Relaxed structures from a DFT study of the etch step (*Ge)GeH2(OH) + HF(g) + H2O(g) → *GeH + GeH2F(OH)(g) + H2O(g) (HF breaking the last Ge-Ge back bond, with H2O as the proton's relay) on Ge(111), with one H on each top Ge atom

They can include metastable forms, forms that only their symmetry keeps from distorting, and reference structures, such as a clean host or a free molecule. Many lattices were held, and may come from another functional. Learned potentials proposed many of the starting structures, and made any amorphous part.

A slab (1 F, 55 Ge, 23 H and 2 O atoms), relaxed in r2SCAN+rVV10 with the first 27 atoms held:
81
Lattice="11.9997 0 0 -5.9999 10.3921 0 0 0 27.5" pbc="T T F"
H 0 0 6
H 4 0 6
H 8 0 6
H -2 3.464 6
H 2 3.464 6
H 6 3.464 6
H -4 6.928 6
H 0 6.928 6
H 4 6.928 6
Ge 0 0 7.541
Ge 4 0 7.541
Ge 8 0 7.541
Ge -2 3.464 7.541
Ge 2 3.464 7.541
Ge 6 3.464 7.541
Ge -4 6.928 7.541
Ge 0 6.928 7.541
Ge 4 6.928 7.541
Ge 0 2.309 8.358
Ge 4 2.309 8.358
Ge 8 2.309 8.358
Ge -2 5.773 8.358
Ge 2 5.773 8.358
Ge 6 5.773 8.358
Ge -4 9.237 8.358
Ge 0 9.237 8.358
Ge 4 9.237 8.358
Ge -0.002 2.31 10.794
Ge 4 2.312 10.791
Ge 8.001 2.312 10.797
Ge -2.002 5.775 10.797
Ge 1.998 5.776 10.796
Ge 6.003 5.771 10.797
Ge -4.002 9.237 10.794
Ge -0.001 9.24 10.794
Ge 3.998 9.236 10.797
Ge 2.002 1.156 11.604
Ge 6 1.157 11.608
Ge 10.001 1.152 11.614
Ge -0.001 4.619 11.612
Ge 4 4.619 11.609
Ge 8.003 4.617 11.628
Ge -2 8.086 11.613
Ge 1.999 8.084 11.618
Ge 5.999 8.08 11.615
Ge 2.005 1.153 14.044
Ge 5.999 1.157 14.047
Ge 9.997 1.145 14.058
Ge 0.003 4.62 14.056
Ge 3.999 4.619 14.05
Ge 8.001 4.617 14.076
Ge -1.998 8.088 14.055
Ge 2.002 8.084 14.059
Ge 5.998 8.074 14.061
Ge 4.004 0.004 14.843
Ge 7.992 0.002 14.845
Ge -1.992 3.455 14.845
Ge 2.002 3.458 14.839
Ge 5.998 3.461 14.845
Ge -3.992 6.93 14.847
Ge 0.002 6.929 14.844
Ge -5.99 10.389 14.831
Ge 3.996 6.924 14.862
H 0.044 0.007 16.382
H 4.007 0.007 16.392
H 7.969 0.019 16.389
H -1.977 3.442 16.403
H 2.002 3.448 16.39
H 5.987 3.457 16.395
H -3.982 6.934 16.397
H 0.002 6.923 16.393
Ge 3.978 6.905 17.292
H 10.196 1.475 17.687
H 2.778 6.147 17.869
H 5.289 6.36 17.861
O 3.872 8.607 17.864
H 4.407 10.381 18.085
H 2.981 8.838 18.178
O 10.119 0.861 18.425
H 8.676 0.39 18.746
F 1.88 10.236 18.861

A slab (1 F, 55 Ge, 23 H and 2 O atoms), relaxed in r2SCAN+rVV10 with the first 27 atoms held:
81
Lattice="11.9997 0 0 -5.9999 10.3921 0 0 0 27.5" pbc="T T F"
H 0 0 6
H 4 0 6
H 8 0 6
H -2 3.464 6
H 2 3.464 6
H 6 3.464 6
H -4 6.928 6
H 0 6.928 6
H 4 6.928 6
Ge 0 0 7.541
Ge 4 0 7.541
Ge 8 0 7.541
Ge -2 3.464 7.541
Ge 2 3.464 7.541
Ge 6 3.464 7.541
Ge -4 6.928 7.541
Ge 0 6.928 7.541
Ge 4 6.928 7.541
Ge 0 2.309 8.358
Ge 4 2.309 8.358
Ge 8 2.309 8.358
Ge -2 5.773 8.358
Ge 2 5.773 8.358
Ge 6 5.773 8.358
Ge -4 9.237 8.358
Ge 0 9.237 8.358
Ge 4 9.237 8.358
Ge 0.001 2.315 10.793
Ge 3.999 2.33 10.799
Ge 7.996 2.32 10.796
Ge -2.003 5.773 10.796
Ge 2.006 5.773 10.794
Ge 5.994 5.772 10.797
Ge -4.005 9.234 10.796
Ge 0.003 9.236 10.794
Ge 4 9.23 10.791
Ge 2.006 1.156 11.599
Ge 5.996 1.157 11.599
Ge 9.999 1.153 11.594
Ge 0.002 4.623 11.613
Ge 7.997 4.625 11.632
Ge -1.999 8.086 11.605
Ge 2.004 8.078 11.612
Ge 5.997 8.077 11.62
Ge 4 4.633 11.654
Ge 2.029 1.182 14.042
Ge 5.979 1.181 14.042
Ge 10.001 1.164 14.041
Ge -1.992 8.076 14.045
Ge 0.003 4.624 14.059
Ge 7.995 4.625 14.083
Ge 3.997 4.747 14.107
Ge 2.096 7.997 14.052
Ge 5.907 7.999 14.061
Ge 1.983 10.348 14.721
Ge -5.974 10.35 14.723
Ge -1.995 3.468 14.849
Ge 2.024 3.491 14.834
Ge 5.97 3.487 14.839
Ge 0.027 6.943 14.823
Ge -4.012 6.953 14.824
Ge -1.994 10.381 14.832
Ge 3.996 6.96 15.242
H -5.959 10.371 16.323
H 1.964 10.364 16.319
H -1.979 3.432 16.403
H 1.978 3.441 16.387
H 5.999 3.427 16.395
H 0.026 6.935 16.377
H -3.979 6.963 16.379
H -1.99 10.391 16.384
H 3.182 9.978 17.005
H 4.816 9.999 17.009
H 5.939 6.005 17.494
O 4 9.817 17.576
H 3.398 5.155 17.761
H 4.018 8.844 17.923
Ge 4.623 5.914 18.224
F 4.059 7.601 18.622
O 5.085 5.414 19.859
H 4.332 5.216 20.425

A slab (1 F, 55 Ge, 23 H and 2 O atoms), relaxed in r2SCAN+rVV10 with the first 27 atoms held:
81
Lattice="11.9997 0 0 -5.9999 10.3921 0 0 0 27.5" pbc="T T F"
H 0 0 6
H 4 0 6
H 8 0 6
H -2 3.464 6
H 2 3.464 6
H 6 3.464 6
H -4 6.928 6
H 0 6.928 6
H 4 6.928 6
Ge 0 0 7.541
Ge 4 0 7.541
Ge 8 0 7.541
Ge -2 3.464 7.541
Ge 2 3.464 7.541
Ge 6 3.464 7.541
Ge -4 6.928 7.541
Ge 0 6.928 7.541
Ge 4 6.928 7.541
Ge 0 2.309 8.358
Ge 4 2.309 8.358
Ge 8 2.309 8.358
Ge -2 5.773 8.358
Ge 2 5.773 8.358
Ge 6 5.773 8.358
Ge -4 9.237 8.358
Ge 0 9.237 8.358
Ge 4 9.237 8.358
Ge 0 2.316 10.793
Ge 4 2.327 10.8
Ge 7.997 2.32 10.797
Ge -2.004 5.774 10.797
Ge 2.007 5.772 10.794
Ge 5.993 5.771 10.797
Ge -4.006 9.235 10.795
Ge 0.007 9.234 10.795
Ge 4.001 9.23 10.792
Ge 2.004 1.156 11.598
Ge 5.999 1.156 11.602
Ge 9.999 1.153 11.595
Ge 0.002 4.624 11.611
Ge 7.997 4.624 11.633
Ge -1.998 8.087 11.602
Ge 2.005 8.076 11.616
Ge 5.998 8.076 11.62
Ge 4 4.63 11.653
Ge 2.031 1.181 14.043
Ge 5.986 1.176 14.048
Ge 10.002 1.165 14.043
Ge -1.991 8.075 14.042
Ge 0.003 4.623 14.055
Ge 7.997 4.626 14.085
Ge 3.996 4.743 14.106
Ge 2.096 7.995 14.059
Ge 5.902 7.998 14.063
Ge 1.991 10.344 14.735
Ge -5.974 10.352 14.72
Ge 2.022 3.49 14.834
Ge 5.971 3.486 14.84
Ge 0.024 6.94 14.826
Ge -4.012 6.956 14.822
Ge -1.992 10.38 14.832
Ge -1.993 3.468 14.85
Ge 3.995 6.95 15.245
H -5.964 10.376 16.321
H 1.995 10.354 16.333
H -1.973 3.441 16.404
H 1.977 3.447 16.389
H 6.001 3.431 16.399
H 0.012 6.929 16.381
H -3.974 6.969 16.378
H -1.993 10.387 16.385
H 3.221 9.885 17.024
H 4.85 9.929 17.009
H 6.076 6.061 17.442
O 4.042 9.723 17.583
H 3.604 5.033 17.76
H 4.077 8.746 17.917
Ge 4.793 5.858 18.209
F 4.146 7.508 18.632
O 5.321 5.361 19.825
H 4.605 5.023 20.372

A slab (1 F, 55 Ge, 23 H and 2 O atoms), relaxed in r2SCAN+rVV10 with the first 27 atoms held:
81
Lattice="11.9997 0 0 -5.9999 10.3921 0 0 0 27.5" pbc="T T F"
H 0 0 6
H 4 0 6
H 8 0 6
H -2 3.464 6
H 2 3.464 6
H 6 3.464 6
H -4 6.928 6
H 0 6.928 6
H 4 6.928 6
Ge 0 0 7.541
Ge 4 0 7.541
Ge 8 0 7.541
Ge -2 3.464 7.541
Ge 2 3.464 7.541
Ge 6 3.464 7.541
Ge -4 6.928 7.541
Ge 0 6.928 7.541
Ge 4 6.928 7.541
Ge 0 2.309 8.358
Ge 4 2.309 8.358
Ge 8 2.309 8.358
Ge -2 5.773 8.358
Ge 2 5.773 8.358
Ge 6 5.773 8.358
Ge -4 9.237 8.358
Ge 0 9.237 8.358
Ge 4 9.237 8.358
Ge -0.004 2.309 10.796
Ge 3.999 2.31 10.786
Ge 8.007 2.309 10.797
Ge -2 5.775 10.793
Ge 2.001 5.776 10.795
Ge 6.003 5.781 10.8
Ge -4.006 9.235 10.797
Ge 0.001 9.238 10.788
Ge 4.005 9.24 10.803
Ge 2.001 1.156 11.6
Ge 6.001 1.156 11.593
Ge 10.003 1.154 11.638
Ge 0.001 4.62 11.609
Ge 4.003 4.617 11.603
Ge 8.003 4.62 11.616
Ge -1.998 8.084 11.603
Ge 2.001 8.087 11.612
Ge 6 8.084 11.647
Ge 6.006 1.142 14.027
Ge 1.997 1.153 14.037
Ge 4.002 4.617 14.044
Ge -1.995 8.086 14.044
Ge 10.002 1.153 14.089
Ge 0 4.624 14.052
Ge 8.008 4.621 14.062
Ge 1.995 8.093 14.056
Ge 6 8.088 14.103
Ge 4.002 0.005 14.82
Ge 6.006 3.446 14.813
Ge 2.002 3.459 14.823
Ge -3.984 6.931 14.848
Ge 0.002 6.931 14.842
Ge 3.985 6.922 14.827
Ge 0.013 0.011 14.869
Ge 7.994 0.003 14.859
Ge -1.993 3.468 14.856
H 4.008 0.004 16.371
H 7.93 0.025 16.4
H 0.091 0.054 16.411
H 1.999 3.448 16.376
H 6.023 3.393 16.367
H -1.99 3.485 16.407
H -3.929 6.934 16.398
H 0.001 6.928 16.392
H 3.924 6.858 16.363
H 6.198 5.911 17.45
O 4.025 9.112 17.561
H 3.974 4.527 17.761
H 4.136 9.887 18.121
H 4.065 8.359 18.17
Ge 5.117 5.345 18.345
F 4.32 6.736 19.087
O 5.95 4.52 19.659
H 5.359 4.012 20.223

A slab (1 F, 55 Ge, 23 H and 2 O atoms), relaxed in r2SCAN+rVV10 with the first 27 atoms held:
81
Lattice="11.9997 0 0 -5.9999 10.3921 0 0 0 27.5" pbc="T T F"
H 0 0 6
H 4 0 6
H 8 0 6
H -2 3.464 6
H 2 3.464 6
H 6 3.464 6
H -4 6.928 6
H 0 6.928 6
H 4 6.928 6
Ge 0 0 7.541
Ge 4 0 7.541
Ge 8 0 7.541
Ge -2 3.464 7.541
Ge 2 3.464 7.541
Ge 6 3.464 7.541
Ge -4 6.928 7.541
Ge 0 6.928 7.541
Ge 4 6.928 7.541
Ge 0 2.309 8.358
Ge 4 2.309 8.358
Ge 8 2.309 8.358
Ge -2 5.773 8.358
Ge 2 5.773 8.358
Ge 6 5.773 8.358
Ge -4 9.237 8.358
Ge 0 9.237 8.358
Ge 4 9.237 8.358
Ge -0.004 2.307 10.794
Ge 4.002 2.307 10.785
Ge 8.006 2.309 10.798
Ge -2.001 5.773 10.795
Ge 2 5.774 10.794
Ge 6.003 5.778 10.801
Ge -4.006 9.231 10.796
Ge 0 9.236 10.79
Ge 4.004 9.236 10.802
Ge 2.003 1.153 11.591
Ge 6.002 1.154 11.6
Ge 10.003 1.15 11.634
Ge 0.001 4.617 11.606
Ge 4.003 4.613 11.601
Ge 8.002 4.618 11.623
Ge -2 8.082 11.608
Ge 2 8.084 11.613
Ge 6 8.082 11.648
Ge 2.002 1.15 14.023
Ge 6.008 1.145 14.037
Ge 0 4.618 14.048
Ge 4 4.613 14.04
Ge 10.002 1.146 14.084
Ge 8.008 4.618 14.069
Ge -1.996 8.082 14.051
Ge 1.995 8.088 14.056
Ge 6 8.085 14.105
Ge 4.002 0.004 14.822
Ge 2.001 3.453 14.819
Ge 6.002 3.452 14.822
Ge 0.002 6.923 14.843
Ge 3.986 6.916 14.824
Ge 0.02 0.013 14.859
Ge -1.991 3.46 14.853
Ge -3.988 6.928 14.855
Ge 1.996 10.39 14.862
H 3.998 0.008 16.374
H 7.945 0.011 16.403
H 0.121 0.085 16.398
H 1.998 3.437 16.371
H 6.006 3.422 16.378
H -1.977 3.475 16.403
H 3.928 6.845 16.36
H -3.948 6.928 16.405
H 0.003 6.914 16.393
O 4.135 9.133 17.514
H 6.089 5.925 17.731
H 3.851 4.536 17.773
H 3.984 8.391 18.119
H 4.472 9.839 18.074
Ge 4.894 5.383 18.486
F 3.995 6.785 19.073
O 5.529 4.605 19.933
H 4.856 4.126 20.427

A slab (1 F, 55 Ge, 23 H and 2 O atoms), relaxed in r2SCAN+rVV10 with the first 27 atoms held:
81
Lattice="11.9997 0 0 -5.9999 10.3921 0 0 0 27.5" pbc="T T F"
H 0 0 6
H 4 0 6
H 8 0 6
H -2 3.464 6
H 2 3.464 6
H 6 3.464 6
H -4 6.928 6
H 0 6.928 6
H 4 6.928 6
Ge 0 0 7.541
Ge 4 0 7.541
Ge 8 0 7.541
Ge -2 3.464 7.541
Ge 2 3.464 7.541
Ge 6 3.464 7.541
Ge -4 6.928 7.541
Ge 0 6.928 7.541
Ge 4 6.928 7.541
Ge 0 2.309 8.358
Ge 4 2.309 8.358
Ge 8 2.309 8.358
Ge -2 5.773 8.358
Ge 2 5.773 8.358
Ge 6 5.773 8.358
Ge -4 9.237 8.358
Ge 0 9.237 8.358
Ge 4 9.237 8.358
Ge 0.008 2.308 10.796
Ge 3.998 2.306 10.795
Ge 8 2.309 10.783
Ge -1.999 5.778 10.797
Ge 1.998 5.771 10.793
Ge 6.002 5.78 10.796
Ge -3.997 9.24 10.803
Ge -0.008 9.233 10.795
Ge 4.005 9.233 10.796
Ge 2.005 1.154 11.635
Ge 6.006 1.152 11.598
Ge 9.999 1.155 11.589
Ge 0.001 4.617 11.616
Ge 4.002 4.617 11.603
Ge 8.002 4.615 11.597
Ge -2.003 8.082 11.643
Ge 1.999 8.081 11.599
Ge 6.006 8.085 11.637
Ge 5.993 1.15 14.035
Ge 10.009 1.158 14.019
Ge 4.001 4.602 14.044
Ge 8.003 4.622 14.031
Ge 1.994 8.076 14.041
Ge 2.009 1.149 14.085
Ge 0.001 4.616 14.06
Ge -2.006 8.087 14.097
Ge 6.017 8.089 14.089
Ge 8.01 0.004 14.801
Ge 6.015 3.457 14.823
Ge 9.995 3.458 14.826
Ge 4.003 6.919 14.815
Ge -0.009 0.018 14.851
Ge 4.016 0.006 14.874
Ge 2.001 3.462 14.854
Ge 0.001 6.923 14.854
Ge 8.004 6.906 14.874
H 8.017 0.002 16.365
H 4.105 0.057 16.411
H 11.896 0.107 16.386
H 9.992 3.436 16.377
H 2.015 3.476 16.405
H 6.014 3.457 16.375
H 8.003 6.804 16.413
H 0.032 6.919 16.405
Ge 3.939 6.9 17.238
F -3.971 9.224 17.257
H 3.264 9.17 17.374
H 2.71 6.19 17.824
H 5.211 6.387 17.916
O 3.892 8.614 17.854
H -4.697 9.393 17.881
H 5.279 9.322 18.478
O 6.136 9.679 18.822
H 6.238 9.326 19.711

A slab (1 F, 55 Ge, 23 H and 2 O atoms), relaxed in r2SCAN+rVV10 with the first 27 atoms held:
81
Lattice="11.9997 0 0 -5.9999 10.3921 0 0 0 27.5" pbc="T T F"
H 0 0 6
H 4 0 6
H 8 0 6
H -2 3.464 6
H 2 3.464 6
H 6 3.464 6
H -4 6.928 6
H 0 6.928 6
H 4 6.928 6
Ge 0 0 7.541
Ge 4 0 7.541
Ge 8 0 7.541
Ge -2 3.464 7.541
Ge 2 3.464 7.541
Ge 6 3.464 7.541
Ge -4 6.928 7.541
Ge 0 6.928 7.541
Ge 4 6.928 7.541
Ge 0 2.309 8.358
Ge 4 2.309 8.358
Ge 8 2.309 8.358
Ge -2 5.773 8.358
Ge 2 5.773 8.358
Ge 6 5.773 8.358
Ge -4 9.237 8.358
Ge 0 9.237 8.358
Ge 4 9.237 8.358
Ge -0.002 2.312 10.795
Ge 4.001 2.312 10.795
Ge 7.998 2.307 10.793
Ge -1.999 5.771 10.794
Ge 1.999 5.773 10.795
Ge 6 5.775 10.796
Ge -4 9.239 10.795
Ge 0 9.238 10.794
Ge 4.004 9.235 10.794
Ge 2.001 1.157 11.608
Ge 5.999 1.153 11.62
Ge 9.999 1.152 11.609
Ge 0.002 4.618 11.618
Ge 4.001 4.62 11.615
Ge 8.001 4.614 11.607
Ge -1.998 8.082 11.606
Ge 2.002 8.082 11.606
Ge 6.005 8.083 11.62
Ge 8.001 4.61 14.048
Ge -1.996 8.071 14.046
Ge 2.008 8.081 14.048
Ge 1.997 1.157 14.051
Ge 6.004 1.156 14.068
Ge 9.997 1.156 14.051
Ge -0.003 4.615 14.063
Ge 3.999 4.618 14.06
Ge 6.008 8.076 14.065
Ge 11.997 0 14.833
Ge -3.988 6.913 14.837
Ge 0.01 6.927 14.84
Ge -2.002 10.383 14.823
Ge 2.006 10.386 14.848
Ge 2 3.462 14.85
Ge 6.001 3.467 14.855
Ge 9.997 3.46 14.851
Ge 4.005 6.926 14.856
H -0.007 0.03 16.384
H 2.005 3.453 16.401
H 6.012 3.473 16.405
H 9.996 3.455 16.399
H -3.946 6.887 16.38
H 0.015 6.933 16.39
H -2.007 10.376 16.382
H 2.014 10.388 16.397
Ge 4.069 7.032 17.288
H -3.541 9.469 17.552
O 5.666 7.713 17.757
H 3.032 8.018 17.831
H -4.984 9.022 17.923
H 3.931 5.662 17.962
H 6.258 7.049 18.152
O -4.088 9.166 18.287
H -3.889 7.69 18.727
F 7.97 6.747 18.911

A slab (1 F, 55 Ge, 23 H and 2 O atoms), relaxed in r2SCAN+rVV10 with the first 27 atoms held:
81
Lattice="11.9997 0 0 -5.9999 10.3921 0 0 0 27.5" pbc="T T F"
H 0 0 6
H 4 0 6
H 8 0 6
H -2 3.464 6
H 2 3.464 6
H 6 3.464 6
H -4 6.928 6
H 0 6.928 6
H 4 6.928 6
Ge 0 0 7.541
Ge 4 0 7.541
Ge 8 0 7.541
Ge -2 3.464 7.541
Ge 2 3.464 7.541
Ge 6 3.464 7.541
Ge -4 6.928 7.541
Ge 0 6.928 7.541
Ge 4 6.928 7.541
Ge 0 2.309 8.358
Ge 4 2.309 8.358
Ge 8 2.309 8.358
Ge -2 5.773 8.358
Ge 2 5.773 8.358
Ge 6 5.773 8.358
Ge -4 9.237 8.358
Ge 0 9.237 8.358
Ge 4 9.237 8.358
Ge 0.003 2.31 10.795
Ge 3.997 2.312 10.797
Ge 7.997 2.306 10.791
Ge -2.001 5.769 10.793
Ge 2.001 5.776 10.795
Ge 6 5.779 10.798
Ge -4.001 9.241 10.798
Ge 0.002 9.239 10.792
Ge 4.008 9.235 10.796
Ge 2.002 1.156 11.625
Ge 5.998 1.154 11.615
Ge 9.999 1.153 11.603
Ge 0.003 4.619 11.611
Ge 4.002 4.621 11.616
Ge 7.997 4.613 11.605
Ge -1.996 8.081 11.601
Ge 2.004 8.085 11.606
Ge 6.007 8.083 11.636
Ge 10 1.155 14.04
Ge 8.002 4.607 14.044
Ge -1.991 8.077 14.041
Ge 2.01 8.084 14.047
Ge 2 1.154 14.072
Ge 6.003 1.154 14.059
Ge 0.002 4.615 14.053
Ge 4.002 4.617 14.06
Ge 6.01 8.084 14.087
Ge 8.008 0.001 14.839
Ge -1.997 3.459 14.838
Ge -3.978 6.909 14.831
Ge 0.012 6.926 14.831
Ge -1.994 10.383 14.841
Ge 11.991 0.01 14.852
Ge 2.002 3.465 14.853
Ge 6.004 3.463 14.853
Ge 4.002 6.925 14.854
H 8.016 0.003 16.389
H 11.955 0.044 16.398
H 2.001 3.474 16.403
H 6.013 3.464 16.403
H 10.001 3.454 16.387
H -3.916 6.864 16.378
H 0.014 6.93 16.384
H -1.976 10.366 16.395
Ge 4.01 6.984 17.278
H -4.932 8.655 17.591
H -3.398 8.885 17.637
O 5.709 7.418 17.693
H 3.079 8.065 17.848
H 3.703 5.633 17.935
O -4.222 9.137 18.068
H 5.919 7.281 18.635
H -4.508 8.347 19.396
F 7.086 7.748 20.039

A slab (1 F, 55 Ge, 23 H and 2 O atoms), relaxed in r2SCAN+rVV10 with the first 27 atoms held:
81
Lattice="11.9997 0 0 -5.9999 10.3921 0 0 0 27.5" pbc="T T F"
H 0 0 6
H 4 0 6
H 8 0 6
H -2 3.464 6
H 2 3.464 6
H 6 3.464 6
H -4 6.928 6
H 0 6.928 6
H 4 6.928 6
Ge 0 0 7.541
Ge 4 0 7.541
Ge 8 0 7.541
Ge -2 3.464 7.541
Ge 2 3.464 7.541
Ge 6 3.464 7.541
Ge -4 6.928 7.541
Ge 0 6.928 7.541
Ge 4 6.928 7.541
Ge 0 2.309 8.358
Ge 4 2.309 8.358
Ge 8 2.309 8.358
Ge -2 5.773 8.358
Ge 2 5.773 8.358
Ge 6 5.773 8.358
Ge -4 9.237 8.358
Ge 0 9.237 8.358
Ge 4 9.237 8.358
Ge -0.008 2.304 10.801
Ge 3.998 2.304 10.791
Ge 8.007 2.305 10.798
Ge -1.998 5.771 10.794
Ge 2 5.772 10.79
Ge 6.004 5.772 10.791
Ge -3.998 9.238 10.794
Ge 0 9.236 10.792
Ge 3.998 9.249 10.799
Ge 1.998 1.153 11.616
Ge 6.002 1.153 11.604
Ge 0.004 4.616 11.609
Ge 4.003 4.615 11.596
Ge 8.003 4.616 11.611
Ge -1.998 8.08 11.611
Ge 2.002 8.081 11.604
Ge 5.999 8.083 11.6
Ge 10 1.155 11.659
Ge 6.003 1.148 14.042
Ge 0 4.619 14.048
Ge 4.01 4.602 14.035
Ge 1.994 8.084 14.045
Ge 6.006 8.082 14.042
Ge 2.007 1.149 14.062
Ge 9.99 1.165 14.121
Ge 8.009 4.615 14.052
Ge -1.995 8.082 14.054
Ge 2.004 3.465 14.834
Ge 6.013 3.454 14.836
Ge -3.996 6.924 14.835
Ge 0.005 6.922 14.844
Ge 3.999 6.917 14.812
Ge -5.995 10.386 14.848
Ge -1.989 10.389 14.846
Ge -1.991 3.486 14.871
Ge 1.987 10.381 14.861
H 6 3.449 16.385
H 2.026 3.48 16.384
H -1.982 3.561 16.41
H -4.001 6.933 16.387
H 0.009 6.923 16.394
H -5.944 10.342 16.402
H 1.916 10.335 16.403
H -1.964 10.385 16.395
Ge 4.075 6.796 17.233
H 4.926 9.009 17.419
F 9.926 1.37 17.656
H 5.216 5.901 17.735
H 2.762 6.389 17.903
O 4.355 8.441 17.954
H 9.373 0.818 18.232
H 3.202 9.387 18.71
O 2.625 10.129 19.027
H 2.784 10.2 19.973
